[HISS] interstitial H near the interface of amorphous HfO2 on monolayer WSe2, 0.4 Å into the monolayer WSe2 from interface 1, bonded to 1 O at charge +1, bonded to 1 Hf at charge -1 (remark: one site in one model; one charge is only metastable; its depth differs with its charge; the same calculation in HSE06 missed its lab check): (+1/0) charge transition level above the VBM of monolayer WSe₂ = 2.92 eV, (0/-1) charge transition level above the VBM of monolayer WSe₂ = -0.14 eV